{"compound": "a-SiO2 slab with 4.1 surface OH per nm²", "system": "reaction Ru(PhEt)(Et-chd) → Ru(PhEt)* + Et-chd (with further changes of bonds; Ru(PhEt)(Et-chd) = (1-ethyl-1,4-cyclohexadiene)(ethylbenzene)ruthenium), 1.45 nm² slab cell, gas phase at 10 Pa", "method": "transition-state theory on ωB97M-V//r²SCAN+rVV10", "remark": "r2SCAN+rVV10 missed its lab check on sticking probabilities; a higher saddle may lie on the way; a lower path may exist; one patch of a glass that a learned potential made; other bonds change too; the adsorbed and transition states count from slightly different forms of the surface; the products lie above the transition state; the slab has a lower form", "Arrhenius activation energy referenced to the adsorbed state at 250 °C [eV]": 1.63, "log10 of the first-order rate constant for reaction of the adsorbed species, in s⁻¹, at 250 °C": -2.9}
{"compound": "β-Si3N4(0001) with 6.0 Si-H and 6.0 NH per nm²", "system": "reaction Si-H* + RuO4 → Si-(RuO4·H)*, 1.50 nm² cell, gas at 10 Pa", "method": "transition-state theory on r²SCAN+rVV10", "remark": "this method missed its lab check on sticking probabilities; an electron probably moves on adsorption", "Arrhenius activation energy referenced to the adsorbed state at 250 °C [eV]": 0.33, "lg(A/s⁻¹) for the forward reaction of the adsorbed reactant, T = 250 °C": 12.2, "log10 of the first-order rate constant for reaction of the adsorbed species, in s⁻¹, at 250 °C": 9.1}
{"compound": "clean Cu(111)", "system": "reaction Hf(OtBu)4 → Hf(OtBu)3* + OtBu* (Hf(OtBu)4 = tetrakis(tert-butoxo)hafnium) at a full inhibitor layer of acetylacetone (enol) (bound by Hacac → C5H7O2* + ½ H2; 2.7 per nm²), less one molecule per cell,, 1.48 nm² slab cell, gas phase at 10 Pa", "method": "transition-state theory on r²SCAN+rVV10", "remark": "not checked against measurements; an unconfirmed saddle; the inhibitors move aside, over an unknown barrier; with estimated vibrations", "Arrhenius activation energy referenced to the adsorbed state at 250 °C [eV]": 0.72, "lg(A/s⁻¹) for the forward reaction of the adsorbed reactant, T = 250 °C": 12.7, "log10 of the first-order rate constant for reaction of the adsorbed species, in s⁻¹, at 250 °C": 5.7, "log10 of the probability of reaction per gas-surface collision at 250 °C": -6.0}
{"compound": "a-Al2O3 slab with 7.2 surface OH per nm²", "system": "reaction [C2H5O]* + Mo(PhEt)2 → [C2H5O]Mo(PhEt)* + PhEt (Mo(PhEt)2 = bis(ethylbenzene)molybdenum) at a full inhibitor layer of ethanol (bound by EtOH + OH* → C2H5O* + H2O; 5.4 per nm²), 1.11 nm² slab cell, gas phase at 10 Pa", "method": "transition-state theory on r²SCAN+rVV10", "remark": "not checked against measurements; an unconfirmed saddle; crowded by its periodic images; one patch of a glass that a learned potential made; the slab has a lower form; with estimated vibrations", "Arrhenius activation energy referenced to the adsorbed state at 250 °C [eV]": 2.70, "lg(A/s⁻¹) for the forward reaction of the adsorbed reactant, T = 250 °C": 12.2, "log10 of the first-order rate constant for reaction of the adsorbed species, in s⁻¹, at 250 °C": -13.8}
{"compound": "Si(100)-(2×1) with H-Si-Si-H surface dimers (one H per dimer atom)", "system": "reaction GeH4 → GeH3* + H* (opening one of the surface's Si-Si bonds), 1.18 nm² slab cell, gas phase at 10 Pa", "method": "transition-state theory on HSE06-D3(BJ)//r²SCAN+rVV10", "remark": "r2SCAN+rVV10 missed its lab check on sticking probabilities", "Arrhenius activation energy referenced to the adsorbed state at 250 °C [eV]": 2.24, "log10 of the first-order rate constant for reaction of the adsorbed species, in s⁻¹, at 250 °C": -9.0, "log10 kr (reverse reaction, kr in s⁻¹) at 250 °C": -10.0, "log10 of the probability of reaction per gas-surface collision at 250 °C": -21.4}
{"compound": "bare TiC(100) surface", "system": "reaction HfCl4 → HfCl3* + Cl* at a full inhibitor layer of butanethiol (bound by BuSH → C4H9S* + H*; 2.5 per nm²), less one molecule per cell,, 1.21 nm² slab cell, gas phase at 10 Pa", "method": "transition-state theory on rev-vdW-DF2//r²SCAN+rVV10", "remark": "not checked against measurements; with estimated vibrations", "Arrhenius activation energy referenced to the adsorbed state at 250 °C [eV]": 1.20, "log10 of the first-order rate constant for reaction of the adsorbed species, in s⁻¹, at 250 °C": 1.5, "log10 kr (reverse reaction, kr in s⁻¹) at 250 °C": 11.7, "log10 of the one-way (forward) rate per site in s⁻¹ at 250 °C, with no reverse reaction": 1.5}
{"compound": "clean W(110)", "system": "reaction HfCl4 → HfCl3* + Cl* at a full inhibitor layer of acetylacetone (enol) (bound by Hacac → C5H7O2* + ½ H2; 2.7 per nm²), 1.48 nm² slab cell, gas phase at 10 Pa", "method": "transition-state theory on optB88-vdW//r²SCAN+rVV10", "remark": "not checked against measurements; from a constrained structure, not a true saddle; the top may be a constrained point on the way into the layer; with estimated vibrations", "Arrhenius activation energy referenced to the adsorbed state at 250 °C [eV]": 0.73, "log10 of the first-order rate constant for reaction of the adsorbed species, in s⁻¹, at 250 °C": 4.7, "log10 kr (reverse reaction, kr in s⁻¹) at 250 °C": 8.9, "log10 of the one-way (forward) rate per site in s⁻¹ at 250 °C, with no reverse reaction": -4.1}
{"compound": "clean Mo(110)", "system": "reaction [CHO2]* + MoCl5 → Cl* + [CHO2]MoCl4* at a full inhibitor layer of HCOOH (bound by HCOOH → CHO2* + ½ H2; 7.2 per nm²), 1.54 nm² slab cell, gas phase at 10 Pa", "method": "transition-state theory on r²SCAN+rVV10", "remark": "not checked against measurements; each molecule is taken to wait as the bound ion; from a constrained structure, not a true saddle; the adsorbed precursor is ionized, so this holds only at about one per cell; the constraint may raise the top; with estimated vibrations", "Arrhenius activation energy referenced to the adsorbed state at 400 °C [eV]": 0.99, "lg(A/s⁻¹) for the forward reaction of the adsorbed reactant, T = 400 °C": 12.0, "log10 of the first-order rate constant for reaction of the adsorbed species, in s⁻¹, at 400 °C": 4.6, "log10 of the one-way (forward) rate per site in s⁻¹ at 400 °C, with no reverse reaction": 3.8}
{"compound": "bare TiN(100) surface", "system": "reaction [C4H7O]* + MoO2Cl2 → Cl* + [C4H7O]MoO2Cl* at a full inhibitor layer of butanal (bound by butanal → C4H7O* + ½ H2; 5.6 per nm²), 1.78 nm² slab cell, gas phase at 10 Pa", "method": "transition-state theory on optB88-vdW//r²SCAN+rVV10", "remark": "not checked against measurements; from a constrained structure, not a true saddle; its electronic state is in doubt; the top may be a constrained point on the way into the layer; with estimated vibrations", "Arrhenius activation energy referenced to the adsorbed state at 400 °C [eV]": 1.20, "log10 of the first-order rate constant for reaction of the adsorbed species, in s⁻¹, at 400 °C": 3.0, "log10 of the one-way (forward) rate per site in s⁻¹ at 400 °C, with no reverse reaction": -4.7}
{"compound": "Cu2O(100) model of the Cu native oxide, with 5.6 bridging OH sites per nm²", "system": "reaction O-H* + MoO2Br2 → O-MoO2Br* + HBr, 1.43 nm² slab cell, gas phase at 10 Pa", "method": "transition-state theory on HSE06-D3(BJ)//r²SCAN+rVV10", "remark": "r2SCAN+rVV10 missed its lab check on sticking probabilities; an electron probably moves on adsorption; the path was followed in a higher electronic state", "Arrhenius activation energy referenced to the adsorbed state at 250 °C [eV]": 0.65, "log10 of the first-order rate constant for reaction of the adsorbed species, in s⁻¹, at 250 °C": 6.7}
{"compound": "a-HfO2 slab with 6.7 surface OH per nm²", "system": "reaction [C6H5S]* + HfCl4 → Cl* + [C6H5S]HfCl3 at a full inhibitor layer of benzenethiol (bound by PhSH + OH* → C6H5S* + H2O; 4.2 per nm²), less one molecule per cell,, 1.19 nm² slab cell, gas phase at 10 Pa", "method": "transition-state theory on r²SCAN+rVV10", "remark": "not checked against measurements; from a constrained structure, not a true saddle; one patch of a glass that a learned potential made; the products lie above the transition state; with estimated vibrations", "Arrhenius activation energy referenced to the adsorbed state at 250 °C [eV]": 0.69, "lg(A/s⁻¹) for the forward reaction of the adsorbed reactant, T = 250 °C": 13.1, "log10 of the first-order rate constant for reaction of the adsorbed species, in s⁻¹, at 250 °C": 6.5, "log10 of the probability of reaction per gas-surface collision at 250 °C": -0.5}
{"compound": "hydroxylated m-ZrO2(-111) with 4.5 bridging OH/nm²", "system": "reaction O-H* + Hf(NMe2)4 → O-Hf(NMe2)3* + HNMe2 (Hf(NMe2)4 = tetrakis(dimethylamido)hafnium) at a full inhibitor layer of ethanol (bound by EtOH + OH* → C2H5O* + H2O; 4.5 per nm²), less one molecule per cell,, 1.33 nm² slab cell, gas phase at 10 Pa", "method": "transition-state theory on ωB97M-V//r²SCAN+rVV10", "remark": "not checked against measurements; with estimated vibrations", "Arrhenius activation energy referenced to the adsorbed state at 250 °C [eV]": 0.13, "log10 of the first-order rate constant for reaction of the adsorbed species, in s⁻¹, at 250 °C": 11.8, "log10 kr (reverse reaction, kr in s⁻¹) at 250 °C": 6.3, "Arrhenius activation energy for product desorption into the gas phase at 250 °C [eV]": 0.76, "lg(k_des/s⁻¹) for gaseous product desorption, T = 250 °C": 11.8, "log10 of the probability of reaction per gas-surface collision at 250 °C": 0.0}
{"compound": "clean Co(0001)", "system": "reaction Ru(EtCp)2 → C14H17Ru* + H* (by C-H scission; Ru(EtCp)2 = bis(ethylcyclopentadienyl)ruthenium) at a full inhibitor layer of 3-hexyne (bound by hexyne → C6H9* + ½ H2; 3.4 per nm²), 1.47 nm² slab cell, gas phase at 10 Pa", "method": "transition-state theory on rev-vdW-DF2//r²SCAN+rVV10", "remark": "not checked against measurements; a higher saddle may lie on the way; an unconfirmed saddle; with estimated vibrations", "Arrhenius activation energy referenced to the adsorbed state at 250 °C [eV]": 1.94, "log10 of the first-order rate constant for reaction of the adsorbed species, in s⁻¹, at 250 °C": -5.6, "log10 kr (reverse reaction, kr in s⁻¹) at 250 °C": 10.2, "log10 of the probability of reaction per gas-surface collision at 250 °C": -18.9}
{"compound": "bare Ru(0001)", "system": "reaction HfI4 → HfI3* + I* at a full inhibitor layer of aniline (bound by aniline → C6H6N* + ½ H2; 1.9 per nm²), less one molecule per cell,, 1.57 nm² cell, gas at 10 Pa", "method": "transition-state theory on rev-vdW-DF2//r²SCAN+rVV10", "remark": "not checked against measurements; other bonds change too; with estimated vibrations", "Arrhenius activation energy referenced to the adsorbed state at 250 °C [eV]": 0.11, "log10 of the first-order rate constant for reaction of the adsorbed species, in s⁻¹, at 250 °C": 12.0, "log10 kr (reverse reaction, kr in s⁻¹) at 250 °C": 11.5, "log10 of the one-way (forward) rate per site in s⁻¹ at 250 °C, with no reverse reaction": 3.9}
{"compound": "amorphous Si2N2O with 1.7 NH2, 3.4 OH and 3.4 NH per nm²", "system": "reaction Mo(CO)6 → Mo(CO)5* + CO, 1.18 nm² cell, gas at 10 Pa", "method": "transition-state theory on HSE06-D3(BJ)//r²SCAN+rVV10", "remark": "r2SCAN+rVV10 missed its lab check on sticking probabilities; its edge-sharing tetrahedra may be unusually reactive; one patch of a glass that a learned potential made; the slab has a lower form", "Arrhenius activation energy referenced to the adsorbed state at 250 °C [eV]": 1.21, "log10 of the first-order rate constant for reaction of the adsorbed species, in s⁻¹, at 250 °C": 1.5, "log10 kr (reverse reaction, kr in s⁻¹) at 250 °C": 8.0, "log10 of the probability of reaction per gas-surface collision at 250 °C": -9.7}
{"compound": "AlN(0001) with 3/4 ML NH2 and 1/4 ML NH3 on the top-layer Al atoms", "system": "reaction N-H* + MoO2(acac)2 → N-MoO2(acac)* + Hacac (MoO2(acac)2 = bis(acetylacetonato)dioxomolybdenum), 1.00 nm² slab cell, gas phase at 10 Pa", "method": "transition-state theory on r²SCAN+rVV10", "remark": "this method missed its lab check on sticking probabilities; a higher saddle may lie on the way; an unconfirmed saddle; an upper limit; crowded by its periodic images; from a constrained structure, not a true saddle; the polar slab has an unscreened field", "Arrhenius activation energy referenced to the adsorbed state at 250 °C [eV]": 1.83, "lg(A/s⁻¹) for the forward reaction of the adsorbed reactant, T = 250 °C": 11.7, "log10 of the first-order rate constant for reaction of the adsorbed species, in s⁻¹, at 250 °C": -5.9}
{"compound": "clean Pt(111)", "system": "reaction HfI4 → HfI3* + I*, 1.07 nm² slab cell, gas phase at 10 Pa", "method": "transition-state theory on optB88-vdW//r²SCAN+rVV10", "remark": "r2SCAN+rVV10 missed its lab check on sticking probabilities; its electronic state is in doubt", "Arrhenius activation energy referenced to the adsorbed state at 250 °C [eV]": 0.07, "log10 of the first-order rate constant for reaction of the adsorbed species, in s⁻¹, at 250 °C": 11.4, "log10 kr (reverse reaction, kr in s⁻¹) at 250 °C": 9.2, "log10 of the one-way (forward) rate per site in s⁻¹ at 250 °C, with no reverse reaction": 3.9}
{"compound": "amorphous InGaZnO4 with 6.9 OH per nm²", "system": "reaction O-H* + Hf(NMe2)4 → O-Hf(NMe2)3* + HNMe2 (Hf(NMe2)4 = tetrakis(dimethylamido)hafnium) at a full inhibitor layer of (dimethylamino)trimethylsilane (bound by SiMe3(NMe2) + H* → SiC3H9* + C2H7N; 3.4 per nm²), less one molecule per cell,, 1.16 nm² cell, gas at 10 Pa", "method": "transition-state theory on optB88-vdW//r²SCAN+rVV10", "remark": "not checked against measurements; one patch of a glass that a learned potential made; the slab has a lower form; with estimated vibrations", "Arrhenius activation energy referenced to the adsorbed state at 250 °C [eV]": 1.15, "log10 of the first-order rate constant for reaction of the adsorbed species, in s⁻¹, at 250 °C": -2.4, "log10 kr (reverse reaction, kr in s⁻¹) at 250 °C": 6.7, "log10 of the probability of reaction per gas-surface collision at 250 °C": -12.3}
{"compound": "OH-passivated 4H-SiC(0001) (one Si–OH bond per topmost Si)", "system": "reaction O-H* + HfCl4 → O-HfCl3* + HCl, 0.98 nm² slab cell, gas phase at 10 Pa", "method": "transition-state theory on HSE06-D3(BJ)//r²SCAN+rVV10", "remark": "r2SCAN+rVV10 missed its lab check on sticking probabilities; an unconfirmed saddle; on the hexagonally stacked one of this polytype's two terraces; with estimated vibrations", "Arrhenius activation energy referenced to the adsorbed state at 250 °C [eV]": 0.40, "log10 of the first-order rate constant for reaction of the adsorbed species, in s⁻¹, at 250 °C": 10.1, "log10 kr (reverse reaction, kr in s⁻¹) at 250 °C": 5.1, "log10 of the probability of reaction per gas-surface collision at 250 °C": 0.0}
{"compound": "a-TiO2 slab with 4.1 surface OH per nm²", "system": "reaction O-[C6H11]* + Ru(EtCp)2 → O-Ru(EtCp)* + [C6H11]EtCp (Ru(EtCp)2 = bis(ethylcyclopentadienyl)ruthenium) at a full inhibitor layer of 3-hexyne (bound by hexyne + H* → C6H11*; 2.7 per nm²), 1.46 nm² slab cell, gas phase at 10 Pa", "method": "transition-state theory on rev-vdW-DF2//r²SCAN+rVV10", "remark": "not checked against measurements; a higher saddle may lie on the way; an unconfirmed saddle; one patch of a glass that a learned potential made; with estimated vibrations", "Arrhenius activation energy referenced to the adsorbed state at 250 °C [eV]": 3.06, "log10 of the first-order rate constant for reaction of the adsorbed species, in s⁻¹, at 250 °C": -16.8, "log10 kr (reverse reaction, kr in s⁻¹) at 250 °C": -2.7, "log10 of the probability of reaction per gas-surface collision at 250 °C": -30.5}